Simulation summary

compound; case; theory; remark; quadrupole coupling C_Q of ⁶⁷Zn [MHz]; field-gradient asymmetry η
amorphous InGaZnO4 with a low mass density of 5.24 g cm⁻³; "Zn atom (bonded to 3 O; to 4 O without the defect; 2.60 Å from the defect) at an O vacancy holding one H (charge +1; as H on metal; the missing O was bonded to 2 Ga and 2 Zn; nearest metals Ga at 1.8 Å, Ga at 1.9 Å, Zn at 2.6 Å, Zn at 3.3 Å and Zn at 3.6 Å)"; DFT-r2SCAN; "such values missed their lab check; a learned potential made the glass"; 55.5; 0.37